Simulation summary

formula & space group & case & method & volume [Å³/atom] \\
\hline
C$_3$Si$_2$ & No. 160 & -2% biaxial strain parallel to (11$\bar{2}$0) & DFT-LDA & 9 \\